Formula  Space group  System  Functional  Band gap by G0W0 from HSE06 [eV]  Least direct gap within one spin by G0W0 from HSE06 [eV]  Splitting of the conduction edge between the spins by G0W0 from HSE06 [eV]  Splitting of the valence edge between the spins by G0W0 from HSE06 [eV]
CaNiO2  Fd-3m  start: HSE06  G₀W₀@HSE06  5.59  5.90  0.17  0.12